Simulation summary

| Formula | Symmetry | Case | Functional | Remark | Highest phonon wavenumber at q = 0 (without LO–TO splitting) [cm-1] |
|---|---|---|---|---|---|
| Cd3Hg2S4Te | Imm2 | +3% biaxial strain in the (100) plane | r2SCAN meta-GGA | without LO-TO splitting | 262 |